LDA predicts that a (111) rs-MgO/rs-CaO SL (1:1 cation layers per repeat, no external stress) (remark: not checked against measurements) has an energy relative to 0.5 rock-salt MgO + 0.5 rock-salt CaO of 158.1 meV per formula unit.